Compound  Theory  Remark  Rate per path of hopping along the step's foot (25 °C) [s⁻¹]  Rate per path of hopping along the step's foot (100 °C) [s⁻¹]  Rate per path of hopping along the step's foot (250 °C) [s⁻¹]  Rate per path of hopping along the step's foot (400 °C) [s⁻¹]
a single Ni adatom at a B step (with a triangular microfacet) of Zn(0001)  transition-state theory on PBEsol  the same calculation in r2SCAN+rVV10 missed its lab check on barriers; the adatom is metastable, as it's lower once it enters or rearranges the surface; the prefactor is assumed, and may be tenfold off  3.3e+09  1.9e+10  1.5e+11  4.9e+11
a single Sn adatom at an A step (with a square microfacet) of Ag(111)  transition-state theory on r2SCAN+rVV10  this method missed its lab check on barriers  1.6e+07  1.7e+08  2.5e+09  1.1e+10
single Zr atom adsorbed at the B step edge (triangular microfacet) of Cu(111)  transition-state theory on PBEsol with r2SCAN+rVV10's prefactor  the same calculation in r2SCAN+rVV10 missed its lab check on barriers; the adatom is metastable, as it's lower once it enters or rearranges the surface  8.7e+08  4.1e+09  2.4e+10  6.4e+10
single W adatom at an A step (with a square microfacet) of Ir(111)  transition-state theory on r2SCAN+rVV10  this method missed its lab check on barriers  1.3e-10  4.1e-06  0.57  410